Calculated properties

We ran r2SCAN meta-GGA on La<sub>3</sub>Si<sub>4</sub> in Immm and found that its imaginary part of the interband dielectric function at 3 eV is 15 and its imaginary part of the interband dielectric function at 5 eV is 8.7.
When Ca<sub>2</sub>AgSn in Fm-3m is calculated with r2SCAN meta-GGA, the imaginary part of the interband dielectric function at 3 eV is 10 and the imaginary part of the interband dielectric function at 5 eV is 4.5.
We ran r2SCAN meta-GGA on BaLa3Ag4 in P4/mmm and found that its imaginary part of the interband dielectric function at 3 eV is 6.8 and its imaginary part of the interband dielectric function at 5 eV is 5.7.
We ran r2SCAN+rVV10 on NiIrSe<sub>4</sub> in P2/m and found that its imaginary part of the interband dielectric function at 3 eV is 9.5 and its imaginary part of the interband dielectric function at 5 eV is 5.4.
When MgAg4Ga in P4/mmm is calculated with r2SCAN meta-GGA, the imaginary part of the interband dielectric function at 0.5 eV is 105, the imaginary part of the interband dielectric function at 0.75 eV is 44, the imaginary part of the interband dielectric function at 1 eV is 18, the imaginary part of the interband dielectric function at 1.25 eV is 9.3, the imaginary part of the interband dielectric function at 1.5 eV is 8.7 and the imaginary part of the interband dielectric function at 2 eV is 14.
We ran r2SCAN meta-GGA on Ti<sub>10</sub>Ga<sub>3</sub>Sb<sub>3</sub> in P-62m and found that its imaginary part of the interband dielectric function at 3 eV is 11 and its imaginary part of the interband dielectric function at 5 eV is 9.5.
We ran r2SCAN meta-GGA on Ba<sub>2</sub>MgAu<sub>4</sub>Ga<sub>3</sub> in P-4m2 and found that its imaginary part of the interband dielectric function at 3 eV is 6.8 and its imaginary part of the interband dielectric function at 5 eV is 6.1.
When ZrCoGe in P4/nmm is calculated with r2SCAN meta-GGA, the imaginary part of the interband dielectric function at 0.5 eV is 29, the imaginary part of the interband dielectric function at 0.75 eV is 34, the imaginary part of the interband dielectric function at 1 eV is 29, the imaginary part of the interband dielectric function at 1.25 eV is 24, the imaginary part of the interband dielectric function at 1.5 eV is 22 and the imaginary part of the interband dielectric function at 2 eV is 18.
We ran r2SCAN meta-GGA on Sc<sub>2</sub>ZrNbN<sub>4</sub> in P2/m and found that its imaginary part of the interband dielectric function at 0.5 eV is 13, its imaginary part of the interband dielectric function at 0.75 eV is 18, its imaginary part of the interband dielectric function at 1 eV is 12, its imaginary part of the interband dielectric function at 1.25 eV is 11, its imaginary part of the interband dielectric function at 1.5 eV is 16 and its imaginary part of the interband dielectric function at 2 eV is 4.5.
We ran r2SCAN meta-GGA on PtSn4 in P4/nbm and found that its imaginary part of the interband dielectric function at 3 eV is 17 and its imaginary part of the interband dielectric function at 5 eV is 6.4.
We ran r2SCAN meta-GGA on LaMgNiSi<sub>2</sub> in I-4m2 and found that its imaginary part of the interband dielectric function at 0.5 eV is 5.7, its imaginary part of the interband dielectric function at 0.75 eV is 36, its imaginary part of the interband dielectric function at 1 eV is 29, its imaginary part of the interband dielectric function at 1.25 eV is 22, its imaginary part of the interband dielectric function at 1.5 eV is 20 and its imaginary part of the interband dielectric function at 2 eV is 16.
We ran r2SCAN meta-GGA on Rh<sub>3</sub>Te<sub>2</sub> in Cmcm and found that its imaginary part of the interband dielectric function at 0.5 eV is 47, its imaginary part of the interband dielectric function at 0.75 eV is 41, its imaginary part of the interband dielectric function at 1 eV is 36, its imaginary part of the interband dielectric function at 1.25 eV is 27, its imaginary part of the interband dielectric function at 1.5 eV is 23 and its imaginary part of the interband dielectric function at 2 eV is 19.
When Ba<sub>2</sub>SrPt<sub>2</sub> in P4/mbm is calculated with r2SCAN meta-GGA, the imaginary part of the interband dielectric function at 3 eV is 10 and the imaginary part of the interband dielectric function at 5 eV is 5.6.
We ran r2SCAN+rVV10 on FrAmS2 in R-3m and found that its imaginary part of the interband dielectric function at 3 eV is 1.9 and its imaginary part of the interband dielectric function at 5 eV is 4.4.
When Zr<sub>3</sub>RuRh<sub>2</sub>Ga<sub>3</sub> in P-62m is calculated with r2SCAN meta-GGA, the imaginary part of the interband dielectric function at 0.5 eV is 86, the imaginary part of the interband dielectric function at 0.75 eV is 51, the imaginary part of the interband dielectric function at 1 eV is 32, the imaginary part of the interband dielectric function at 1.25 eV is 16, the imaginary part of the interband dielectric function at 1.5 eV is 13 and the imaginary part of the interband dielectric function at 2 eV is 16.
When SrTi<sub>2</sub>Pt<sub>2</sub> in I4/mmm is calculated with r2SCAN meta-GGA, the imaginary part of the interband dielectric function at 0.5 eV is 56, the imaginary part of the interband dielectric function at 0.75 eV is 31, the imaginary part of the interband dielectric function at 1 eV is 22, the imaginary part of the interband dielectric function at 1.25 eV is 21, the imaginary part of the interband dielectric function at 1.5 eV is 15 and the imaginary part of the interband dielectric function at 2 eV is 17.